| Formula | Space group | System | Theory | Frequency below which heat is carried in 100 nm grains (50%) [cm-1] | Frequency below which heat is carried in 100 nm grains (90%) [cm-1] |
|---|---|---|---|---|---|
| magnesium iron indium oxide (MgFeInO₄) | Imma | temp. 300 K | r2SCAN+U | 100 | 264 |
| lanthanum silver gallium sulfide (La₂AgGaS₅) | Cmc2₁ | temp. 300 K | r2SCAN meta-GGA | 65 | 152 |
| Zn2CoWO6 | R3 | at 300 K | r2SCAN+U | 73 | 289 |
| MnTiO₃ (manganese titanate) | Cmcm | temp. 300 K | r2SCAN+U | 75 | 476 |
| lithium manganese oxide (LiMn₄O₈) | P2₁2₁2₁ | temp. 300 K | r2SCAN+U | 87 | 162 |
| Nd₃CuSiS₇ | P6₃ | temp. 600 K | r2SCAN meta-GGA | 45 | 116 |
| BeZnGe2As4 | I-4 | at 300 K | r2SCAN meta-GGA | 74 | 144 |
| hafnium iron ruthenium germanide (HfFeRuGe) | F-43m | temp. 300 K | r2SCAN meta-GGA | 105 | 210 |
| BaCrAsO₆ | P312 | temp. 600 K | r2SCAN+U | 67 | 326 |
| ZnAlON | Pmc2₁ | temp. 300 K | r2SCAN meta-GGA | 115 | 410 |
| strontium chromium fluoride (SrCrF₄) | I4/mcm | temp. 300 K | r2SCAN+U | 66 | 204 |
| Cs₅GeAs₃ | Pnma | temp. 300 K | r2SCAN+rVV10 | 20 | 76 |
| PdGeF₆ | R-3 | temp. 300 K | r2SCAN meta-GGA | 58 | 132 |
| titanium vanadium oxide (TiVO₄) | Cm | temp. 300 K | r2SCAN+U | 128 | 311 |
| TiRuRhGa | F-43m | at 600 K | r2SCAN meta-GGA | 136 | 212 |
| sodium lithium chromium fluoride (Na₃Li₃Cr₂F₁₂) | Ia-3d | temp. 300 K | r2SCAN+U | 56 | 447 |